Calculated properties

r²SCAN molecular dynamics predicts that a recoiling N atom in Si3N4 (β-Si3N4 structure, on a threefold axis, bonded to 3 Si, 182-atom cell at 0 K, kicked along [-0.01 0.26 -0.26 -1], 64° from pointing at a bonded neighbour, on a line that passes 1.5 Å from the N atom 2.4 Å ahead, one trajectory after a recoil of 17.2 eV) has a number of surviving N vacancies of 1, a number of surviving Si vacancies of 0.00, a final count of defect atoms (interstitials + shifted atoms + antisites) of 2, a number of replacement atoms (excluding antisites) of 1 and a final PKA displacement of 2.8 Å.